First-principles data

crystal	case	theory	remark	result
a-SiO₂ (1.4 free OH nm⁻²)	etch step (*O)3SiF + HF(g) → (*O)2SiF2 + *OH (HF breaking the Si-O back bond, with a neighbouring group of the surface as the proton's relay), Si site with initial bond lengths Si-F 1.58 Å and Si-O 1.63, 1.63, 1.65 Å, breaking the 1.63 Å bond, 1.45 nm² cell	transition-state theory on HSE06-D3(BJ)//r2SCAN+rVV10	r2SCAN+rVV10 missed its lab check on barriers; one patch of a glass that a learned potential made; one site of one small amorphous model; other bonds change too; the surface is metastable, as it has a lower form	log₁₀ of the surface reaction rate constant k (s⁻¹) from the adsorbed state at 25 °C -15.7; log₁₀ of the surface reaction rate constant k (s⁻¹) from the adsorbed state at 250 °C -3.2
H₂/m-HfO₂(001) (clean surface)	molecular adsorbate, areal density 0.95 nm⁻²	RPBE-D3//r2SCAN+rVV10	the surface is metastable, as it has a lower form	E_slab+ads − E_slab − E_ads,free -0.15 eV
polar orthorhombic (Pca21) ZrO2 with Nd on 6.25% of the cation sites and compensating vacancies on 1.56% of the O sites	(001) film at 0% biaxial strain, one quasi-random Zr30Nd2O63 cell, single domain, axis 1 the long one and 3 along the polarization as counted from fluorite	PBEsol	not checked against measurements	elastic stiffness constant C11 337 GPa; elastic stiffness constant C22 351 GPa; elastic stiffness constant C33 346 GPa; elastic stiffness constant C23 120 GPa; elastic stiffness constant C13 110 GPa; elastic stiffness constant C12 137 GPa
monoclinic (P21/c) Hf0.5Zr0.5O2 with uncompensated vacancies on 3.12% of the O sites	clamped to the polar phase's (001) plane at -2% biaxial strain, in its own lowest orientation, one quasi-random Hf16Zr16O62 cell	r2SCAN+rVV10	-	average volume per cation 33.50 Å^3; average in-plane normal stress, (σ_1 + σ_2)/2, tension positive -9.4 GPa
C at the asymmetric 61.9° grain boundary (1 -5 5)/(-7 -1 1) (Σ17) in fluorite CoSi2	energetically lowest configuration sampled, 3.96 solute atoms per square nanometre	RPBE	not checked against measurements; a lower structure may exist	segregation energy averaged over the solute atoms (from the most favourable site in bulk CoSi₂, negative for binding) -1.22 eV
the reaction N2H4* → NH2NH* + H* on Mo(110) precovered with 5.3 Cl per nm²	1.12 nm² cell	optB88-vdW//rev-vdW-DF2	the same calculation in rev-vdW-DF2 missed its lab check on clean surfaces' barriers; the layer rearranges into a higher form than its reference, and a lower one may exist	intrinsic activation energy of the surface step, from the adsorbed reactant 0.75 eV; E_TS − E(separately adsorbed products) 1.65 eV; ΔE_TS relative to the clean surface (gas-phase reference for both) 0.35 eV
c-Si	substitutional platinum atom adjacent to a substitutional bismuth atom, charge 0, spin 1/2, about Cs symmetry, nucleus: Si with 3 Si at 2.34 Å and 1 Bi at 2.63 Å, 4.43 Å from the atom with the most spin	DD-PBE0 on HSE06 geometries	the ground state is unsure	site spin magnetisation (Voronoi-cell integration) 0.065 electrons
amorphous In-Zn-O with In:Zn = 5:1	O atom (bonded to 3 In; 3.28 Å from the defect) at an O vacancy holding one H (charge +1; as H on metal; the missing O was bonded to 4 In; nearest metals In at 2.0 Å, In at 2.4 Å, In at 2.5 Å, In at 2.7 Å and Zn at 3.1 Å)	LAK on r2SCAN geometries	such values missed their lab check; a learned potential made the glass	oxygen-17 quadrupolar coupling C_Q 4.68 MHz
bare Ge(111), with adatoms and rest atoms (2×2)	etch step COF2(g) → COF (on 1 Ge) + F (on 1 Ge) (COF2 breaking its C-F bond), cell area 1.66 nm²	transition-state theory on r2SCAN+rVV10	not checked against measurements; other bonds change too	log₁₀[r(1 Torr, 25 °C)/s⁻¹] for reaction from the gas phase (r per free site) 2.5; log₁₀[r(1 Torr, 250 °C)/s⁻¹] for reaction from the gas phase (r per free site) 2.0; log₁₀[r(1 Torr, 600 °C)/s⁻¹] for reaction from the gas phase (r per free site) 2.0
MoCl₄ + GeH₃Cl abstraction channel of the gas-phase MoCl₅ + GeH₃ reaction	-	r2SCAN-D4//ωB97X-D3(BJ)	the same calculation in ωB97M-V missed its lab check on transition metals' reaction enthalpies	reaction enthalpy ΔH_r (298 K) -199.0 kJ mol⁻¹
Y-doped antipolar orthorhombic Pbca Hf₀.₅Zr₀.₅O₂ with 12.5% Y on the cation sites and 3.12% charge-compensating O vacancies on the O sites	ε_xx = ε_yy = -2% referred to the polar phase's (111) plane, this phase's own lowest-energy orientation, one SQS realization, Hf₁₄Zr₁₄Y₄O₆₂	r2SCAN	not checked against measurements	smallest pseudocubic lattice constant 5.064 Å; intermediate pseudocubic lattice parameter 5.111 Å; longest cell edge in the pseudocubic setting 5.206 Å
amorphous In-Ga-Zn oxide (In:Ga:Zn = 4:1:1)	In atom (with a share of the trapped electrons; neighbours O at 2.09, 2.11 and 2.15 Å; nearest metal In at 2.85 Å; 3.78 Å from the defect) at interstitial H (charge -1; as a hydroxyl; nearest metals Ga at 2.4 Å, In at 2.7 Å, In at 2.7 Å, In at 2.9 Å and In at 3.1 Å)	r2SCAN ΔSCF	not checked against measurements; a learned potential made the glass; metals trap two of the electrons, and in HSE06 such forms are almost never as stable as charge +1; includes a lasting rearrangement of the glass; without the cell's charged background, about 0.2 eV higher per unit of positive charge	core-electron binding energy shift ΔCEBE of In 3d from the In mean in the defect-free film 0.50 eV